{"compound": "amorphous indium gallium zinc oxide with an atomic ratio of In:Ga:Zn = 1:1:4", "system": "Ga atom (with a share of the trapped electrons; neighbours O at 1.86, 1.88 and 1.96 Å; nearest metal Zn at 2.46 Å; 1.83 Å from the defect) at an O vacancy holding one H (charge -1; as H on metal; the missing O was bonded to 1 Ga and 2 Zn; nearest metals Zn at 1.4 Å, Ga at 1.8 Å, Zn at 2.0 Å, Zn at 3.4 Å and In at 3.6 Å)", "method": "HSE06 on r²SCAN geometries", "remark": "such values missed their lab check; a learned potential made the glass; it may ionize in a larger cell; metals trap two of the electrons, and in HSE06 such forms are almost never as stable as charge +1", "C_Q(⁷¹Ga) [MHz]": -27.2, "electric field gradient asymmetry parameter": 0.62}
{"compound": "reaction of adsorbed MoO2Br2 with adsorbed SiCl3 to adsorbed MoO2Br and adsorbed SiBrCl3 on Mo/Si-terminated tetragonal MoSi2(110)", "method": "harmonic transition-state theory on r²SCAN+rVV10//rev-vdW-DF2", "remark": "the same calculation in rev-vdW-DF2 missed its lab check on barriers", "log10 of the forward reaction rate per site in s⁻¹ at unit coverages and 200 °C": 4.5, "log10 of the forward reaction rate per site in s⁻¹ at unit coverages and 300 °C": 6.0, "log10 of the forward reaction rate per site in s⁻¹ at unit coverages and 400 °C": 7.0, "base-10 logarithm of the per-site reverse rate constant in s⁻¹ at 300 °C and unit coverages": 10.5}
{"compound": "the aqueous equilibrium [Pt(CH3N5)(OH)(H2O)2]⁺ ⇌ [Pt(CH2N5)(OH)(H2O)2] + H⁺", "system": "ligand, in any protonation state: 5-aminotetrazolate", "method": "ωB97M-V/SMD//B3LYP-D4 with no outer waters and a literature proton hydration energy", "remark": "this method missed its lab check; the method's mean absolute error on like measurements is 4.1 log units", "acid ionization constant (pK_a) at 25 °C": 1.8, "standard Gibbs energy of reaction (ΔrG°) at 25 °C [kJ mol⁻¹]": 10.3}
{"compound": "AlN in the flat-layer P6_3/mmc-type hexagonal structure (planarity imposed), with Mg on 8.33% and V on 4.17% of cation sites", "system": "zero stress, one Al42Mg4V2N48 special quasirandom structure (SQS)", "method": "DFT-LDA", "remark": "not checked against measurements", "energy relative to the wurtzite-type (B4) structure [meV per formula unit]": 128.1}
{"compound": "beta-Ga2O3", "space_group": "C2/m", "system": "Fe on Ga's site next to Li on Ga's site, charge 0, spin 5/2, on the Ga site with 4 O at a mean 1.84 Å and the Ga site with 6 O at a mean 2.00 Å, about C1 symmetry, nucleus: O with 1 Fe at 1.73 Å, 1 Ga at 1.87 Å and 1 Li at 1.96 Å, 1.73 Å from the atom with the most spin", "method": "HSE", "Fermi contact hyperfine coupling a_iso of ¹⁷O [MHz]": -5.73, "anisotropic ¹⁷O hyperfine coupling constant b (A∥ = a + 2b) [MHz]": 6.45, "¹⁷O quadrupole coupling constant [MHz]": -6.85, "asymmetry parameter η": 0.35, "net unpaired spin inside the atomic Voronoi polyhedron [electrons]": 0.122, "s-orbital spin population in the atom's PAW sphere [electrons]": 0.004}
{"compound": "an O vacancy near the interface of Al2SiO5 on GaN(0001)", "system": "1.1 Å into the amorphous Al2SiO5 from interface 2, the N face, (000-1), of GaN against Al2SiO5, at a site bonded to 2 Al + 1 Si", "method": "HISS", "remark": "one site in one model; a lower structure may be missing; the same calculation in HSE06 missed its lab check", "disproportionation energy U_eff for 2 D^q → D^(q+1) + D^(q−1), q = +1 [eV]": -1.31}
{"compound": "C_i near SiO2/4H-SiC on the polar (0001) and (0001̄) faces (model 3)", "system": "interface 1 of 4H-SiC(0001) (Si face) with SiO2, 1.5 Å into the 4H-SiC, 2 C + 1 Si neighbours bonded for q = +2, 1 C + 3 Si for q = -2", "method": "HISS", "remark": "one site in one model; the defect moves or rebonds away from this site; its depth differs with its charge; the same calculation in HSE06 missed its lab check", "disproportionation energy U_eff for 2 D^q → D^(q+1) + D^(q−1), q = +1 [eV]": 1.00, "disproportionation energy U_eff for 2 D^q → D^(q+1) + D^(q−1), q = 0 [eV]": 1.45}
{"compound": "uncovered, distorted (100) face of TaN in its cubic phase", "system": "Cl atom (bonded to Ta of the surface) of reacted SiH3Cl (split into SiH2 (on N and Ta), H (on Ta) and Cl (on Ta)), surface concentration Γ = 0.65 nm⁻²", "method": "r²SCAN on r²SCAN+rVV10 geometries", "remark": "the thin slab distorts; the surface is metastable, as it has a lower form; other products may be lower", "net Bader charge of the chlorine atom in the ground state [e]": -0.66, "final-state Bader charge of Cl, including the core-hole charge [e]": -0.01, "change in adsorbate Bader electron population from the ground state to the core-hole state (overestimates electron transfer)": 0.42}